Calculated properties

We ran r²SCAN on BeZnGe2As4 (space group I-42m) and found that its total magnetic moment per atom is 0.00 μB per atom.

When Sr2Pd6Sn (space group C2/m) is calculated with r²SCAN+rVV10, the bulk modulus K is 102 GPa.

We ran r²SCAN on the (1 1 0) MgZn7In8Al8O32 surface (space group Fmm2) and found that its γ_surf is 1.39 J/m^2.

We ran r²SCAN, against HSE06's band edges on a Be interstitial defect in GaAl3O6 (space group R-3) and found that its donor CTL below the CB minimum is 0.95 eV and its ionisation energy of the defect's deepest level with respect to the closer band edge is 1.13 eV.